Computed values

Compound  Space group  Functional  DOS(EF) [per eV per atom]
Ni4RhCu7  P-1  r2SCAN  0.69
Fe6CoIr  No. 123  r2SCAN  0.31
Co4PdSe8  No. 216  r2SCAN  0.39
TiTaCrRu  No. 99  r2SCAN  0.47
Ba4CaCu3O9  No. 223  r2SCAN  0.25
Ti4NiIr  No. 123  r2SCAN  0.57
Sc2Ir3In  No. 164  r2SCAN  0.071
Ca3YAl8  No. 160  r2SCAN  0.41